Calculated properties

Formula & Symmetry & Case & Functional & Remark & Electron affinity [eV] \\
\hline
Y2GeCl2 & P-3m1 & nanosheet, 2-layer slab & rVV10 & - & 4.34 \\
La2OSe2(110) & Cmc21 & film thickness 8.0 Å & r2SCAN meta-GGA & - & 3.05 \\
Zn3SSeTe(100) & Imm2 & film thickness 6.1 Å & HSE06@PBE & - & 3.43 \\
SrHN(110) & I4mm & film thickness 15.9 Å & HLE17 & - & 1.34 \\
InSiO3(11-20) & P-31m & film thickness 9.5 Å & HSE06 hybrid DFT & - & 4.16 \\
Ba2CaS3 & Immm & (010) surface, 12.3 Å film & DFT (PBEsol) & - & 2.33 \\
BeGeAs2(110) & I-42d & film thickness 11.4 Å & MS2 & - & 4.71 \\
W2S2SeTe & Cm & sheet, 2 layers & MS-B86bl & doubtful & 4.84 \\
ScCuSe2(11-20) & P3m1 & film thickness 7.8 Å & HISS & - & 3.34 \\
lithium oxide (Li2O) & Pnma & (010) facet, film thickness 4.6 Å & HSE12s & - & 1.07 \\
SrZnOTe(100) & Cmc21 & film thickness 8.5 Å & DFT (PBEsol) & - & 2.67 \\
FeSbSe & P21/c & (010) surface, 12.1 Å film & HSE06 hybrid DFT & - & 4.33 \\
CsKNa2Te2(10-10) & P-3m1 & film thickness 13.9 Å & HSE12 & - & 2.40 \\
Sb2AsSe2 & C2/m & nanosheet, 1-layer-thick film & HSE12s+SOC & - & 3.50 \\
half-Heusler ZrPdGe(110) & - & film thickness 4.3 Å & HSE06 hybrid DFT & - & 3.50 \\
Sr2AsCl(11-20) & R-3m & film thickness 6.7 Å & r2SCAN meta-GGA & - & 2.67 \\